Computed values

Q: What does HSE06 give for H interstitial in amorphous In-Ga-Zn-O (In:Ga:Zn = 4:2:3) (168-atom supercell, sample 3, EF at the CBM, referenced to ½H₂) (remark: a learned potential made the glass; not checked against measurements)?
A: The formation energy at the most stable site in charge state +1 is -1.34 eV and the defect formation energy at the lowest-energy site (q = -1, only the hydride counted for q = -1) is -0.10 eV.

Task: estimate the r²SCAN+rVV10//rev-vdW-DF2 result for the elementary step CH₃C(C)CHC(C)CH₂* + O* → CH₃C(C)CHC(C)CH* + OH* on Ru(0001) (remark: the same calculation in rev-vdW-DF2 missed its lab check).
Answer: activation energy relative to the separately adsorbed reactants 1.90 eV